Simulation summary

ZnSrBaAs<sub>2</sub> (11-20) (P3m1, No. 156), thickness t = 6.6 Å by GGA-PBEsol => avg. NN distance r<sub>NN</sub> 2.725 Å, z<sub>max</sub> − z<sub>min</sub> of the slab's atomic positions 5.889 Å, minimum interatomic distance 2.319 Å
t-hafnium(IV) oxide (100), thickness t = 5.3 Å by r²SCAN (remark: doubtful) => avg. NN distance r<sub>NN</sub> 2.058 Å
SnMoS4 (Cm), sheet, 1 layer by PBE+D3(BJ) => avg. NN distance r<sub>NN</sub> 2.452 Å, thickness between the outermost atoms 3.137 Å, cell length a 3.297 Å, lattice parameter b 6.244 Å
CdHgSSe (R3m), (11-20) surface, 4.2 Å film by GGA-PBEsol => avg. NN distance r<sub>NN</sub> 2.490 Å, z<sub>max</sub> − z<sub>min</sub> of the slab's atomic positions 2.753 Å, minimum interatomic distance 2.445 Å
AgO4I (I-42m), (100) surface, 5.2 Å film by GGA-PBEsol => avg. NN distance r<sub>NN</sub> 1.886 Å, z<sub>max</sub> − z<sub>min</sub> of the slab's atomic positions 4.634 Å, minimum interatomic distance 1.801 Å
In<sub>5</sub>P<sub>2</sub>As<sub>3</sub> (11-20) (R3m, No. 160), thickness t = 4.2 Å by GGA-PBEsol => avg. NN distance r<sub>NN</sub> 2.531 Å, z<sub>max</sub> − z<sub>min</sub> of the slab's atomic positions 2.793 Å, minimum interatomic distance 2.485 Å
MoTaS<sub>4</sub> (Pm, No. 6), 2D sheet, 2-layer-thick film by PBE+D3(BJ) => avg. NN distance r<sub>NN</sub> 2.424 Å, thickness between the outermost atoms 9.054 Å, average spacing between adjacent layers 5.908 Å
rock-salt strontium monosulfide (110) (Fm-3m, No. 225), thickness t = 16.9 Å by r²SCAN => avg. NN distance r<sub>NN</sub> 2.956 Å, z<sub>max</sub> − z<sub>min</sub> of the slab's atomic positions 14.88 Å, minimum interatomic distance 2.892 Å
ZrMoSe2Te2 (Pm), sheet, 1 layer by r2SCAN+rVV10 => avg. NN distance r<sub>NN</sub> 2.664 Å, thickness between the outermost atoms 4.052 Å, cell length a 3.228 Å, lattice parameter b 6.465 Å
rutile germanium(IV) oxide (001), thickness t = 8.7 Å by GGA-PBE => avg. NN distance r<sub>NN</sub> 1.845 Å, z<sub>max</sub> − z<sub>min</sub> of the slab's atomic positions 7.657 Å, minimum interatomic distance 1.816 Å
9R-zinc monosulfide (11-20), thickness t = 5.6 Å by DFT-LDA => avg. NN distance r<sub>NN</sub> 2.239 Å, z<sub>max</sub> − z<sub>min</sub> of the slab's atomic positions 4.019 Å, minimum interatomic distance 2.212 Å
Mg4CdO5 (Immm), (010) surface, 6.6 Å film by GGA-PBE => avg. NN distance r<sub>NN</sub> 2.147 Å, z<sub>max</sub> − z<sub>min</sub> of the slab's atomic positions 4.700 Å, minimum interatomic distance 2.089 Å
GaInAsSb (11-20) (P3m1, No. 156), thickness t = 4.3 Å by DFT-LDA => avg. NN distance r<sub>NN</sub> 2.484 Å, z<sub>max</sub> − z<sub>min</sub> of the slab's atomic positions 3.120 Å, minimum interatomic distance 2.382 Å
α-tungsten monoboride (110) (I4<sub>1</sub>/amd, No. 141), thickness t = 5.5 Å by DFT-LDA => avg. NN distance r<sub>NN</sub> 2.047 Å, z<sub>max</sub> − z<sub>min</sub> of the slab's atomic positions 4.427 Å, minimum interatomic distance 1.805 Å
GeBiSbTe₄ (R3m), 2D form, 2 layers by rev-vdW-DF2 => avg. NN distance r<sub>NN</sub> 3.005 Å, thickness between the outermost atoms 25.17 Å, average spacing between adjacent layers 13.99 Å
Co (cobalt metal) (Fm-3m, No. 225), (110) face, thickness t = 9.8 Å by GGA-PBE (remark: doubtful) => avg. NN distance r<sub>NN</sub> 2.361 Å, z<sub>max</sub> − z<sub>min</sub> of the slab's atomic positions 8.308 Å, minimum interatomic distance 2.332 Å
L21 InMnNi<sub>2</sub> (110), thickness t = 6.4 Å by GGA-PBE => avg. NN distance r<sub>NN</sub> 2.540 Å, z<sub>max</sub> − z<sub>min</sub> of the slab's atomic positions 4.841 Å, minimum interatomic distance 2.474 Å
CdAs (001) (Pbca, No. 61), thickness t = 8.0 Å by GGA-PBEsol => avg. NN distance r<sub>NN</sub> 2.543 Å, z<sub>max</sub> − z<sub>min</sub> of the slab's atomic positions 5.890 Å, minimum interatomic distance 2.474 Å
TaTiCN (11-20) (R3m, No. 160), thickness t = 7.7 Å by GGA-PBEsol => avg. NN distance r<sub>NN</sub> 2.067 Å, z<sub>max</sub> − z<sub>min</sub> of the slab's atomic positions 6.200 Å, minimum interatomic distance 1.993 Å
PtNi2 (Immm), (100) surface, 4.0 Å film by GGA-PBE => avg. NN distance r<sub>NN</sub> 2.450 Å, z<sub>max</sub> − z<sub>min</sub> of the slab's atomic positions 2.634 Å, minimum interatomic distance 2.346 Å
CoMn (11-20) (P-6m2, No. 187), thickness t = 7.3 Å by GGA-PBEsol (remark: doubtful) => avg. NN distance r<sub>NN</sub> 2.328 Å, z<sub>max</sub> − z<sub>min</sub> of the slab's atomic positions 5.918 Å, minimum interatomic distance 2.311 Å
Pd<sub>3</sub>Gd (111) (Pm-3m, No. 221), thickness t = 7.1 Å by GGA-PBEsol => avg. NN distance r<sub>NN</sub> 2.828 Å, z<sub>max</sub> − z<sub>min</sub> of the slab's atomic positions 4.826 Å, minimum interatomic distance 2.815 Å
Ni3Cu3Al2 (R-3m), (11-20) surface, 10.2 Å film by GGA-PBE => avg. NN distance r<sub>NN</sub> 2.444 Å, z<sub>max</sub> − z<sub>min</sub> of the slab's atomic positions 8.216 Å, minimum interatomic distance 2.387 Å
ZnCd<sub>2</sub>S<sub>2</sub>Se (010) (Imm2, No. 44), thickness t = 18.2 Å by GGA-PBEsol => avg. NN distance r<sub>NN</sub> 2.400 Å, z<sub>max</sub> − z<sub>min</sub> of the slab's atomic positions 16.35 Å, minimum interatomic distance 2.292 Å
ZnCoRuGe (110) (F-43m, No. 216), thickness t = 4.1 Å by GGA-PBEsol => avg. NN distance r<sub>NN</sub> 2.481 Å, z<sub>max</sub> − z<sub>min</sub> of the slab's atomic positions 2.690 Å, minimum interatomic distance 2.443 Å
rock-salt ScSb (Fm-3m), (001) surface, 17.7 Å film by GGA-PBE => avg. NN distance r<sub>NN</sub> 2.908 Å, z<sub>max</sub> − z<sub>min</sub> of the slab's atomic positions 14.99 Å, minimum interatomic distance 2.844 Å
InGaP2 (P3m1), (11-20) surface, 6.1 Å film by GGA-PBE => avg. NN distance r<sub>NN</sub> 2.408 Å, z<sub>max</sub> − z<sub>min</sub> of the slab's atomic positions 4.596 Å, minimum interatomic distance 2.327 Å
MoSTe (R3m, No. 160), 2D sheet, 2-layer-thick film by PBE+D3(BJ) => avg. NN distance r<sub>NN</sub> 2.518 Å, thickness between the outermost atoms 9.762 Å, average spacing between adjacent layers 6.373 Å
HfSSe (C2/m, No. 12), 2D sheet, 2-layer-thick film by r2SCAN+D3(BJ) => avg. NN distance r<sub>NN</sub> 2.577 Å, thickness between the outermost atoms 9.319 Å, average spacing between adjacent layers 6.115 Å
La2Sn (P63/mmc), (10-10) surface, 4.9 Å film by GGA-PBE => avg. NN distance r<sub>NN</sub> 3.264 Å, z<sub>max</sub> − z<sub>min</sub> of the slab's atomic positions 3.612 Å, minimum interatomic distance 3.160 Å
SbVC<sub>2</sub> (R3m, No. 160), 2D sheet, 3-layer-thick film by PBE+D3(BJ) => avg. NN distance r<sub>NN</sub> 1.999 Å, thickness between the outermost atoms 17.24 Å, average spacing between adjacent layers 6.911 Å
Ni<sub>3</sub>Te<sub>2</sub> (100) (P2<sub>1</sub>/m, No. 11), thickness t = 12.2 Å by GGA-PBE => avg. NN distance r<sub>NN</sub> 2.527 Å, z<sub>max</sub> − z<sub>min</sub> of the slab's atomic positions 9.754 Å, minimum interatomic distance 2.479 Å